Calculated properties

Ca$_{3}$Cl$_{2}$Cu$_{2}$O$_{4}$ in I4/mmm, tetragonal, biaxially strained by +1% in the (100) plane by r²SCAN -> volume 14.6 Å³ per atom
BeCaFeO$_{6}$Sr in F-43m, cubic by PBEsol -> volume 12.2 Å³ per atom